Calculated properties

Calculations on the initial uptake of RuO4 after the inhibitor trimethylamine (100 Pa; a layer with a one-molecule gap in each cell wherever it stays) on clean Ru(0001) vs. methylated amorphous SiO2 as a proxy for SiOCH, with Si-CH3 and OH densities of 2.8 and 1.4 nm⁻² (partial pressure of the precursor: 10 Pa) with transition-state theory on rev-vdW-DF2//r2SCAN+rVV10 (no better than guessing on published processes) (remark: this method missed its lab check on sticking probabilities; first steps on ideal surfaces, not a film's selectivity; one patch of a glass that a learned potential made; the slab may have a lower form; this approach missed its lab check on selectivity; uptake on Ru(0001) may be too high; uptake on SiOCH may be too low) yield a base-10 logarithm of the uptake rate on Ru(0001) relative to SiOCH at 150 °C of 13.8, a base-10 logarithm of the uptake rate on Ru(0001) relative to SiOCH at 250 °C of 11.9 and a base-10 logarithm of the uptake rate on Ru(0001) relative to SiOCH at 350 °C of 10.6.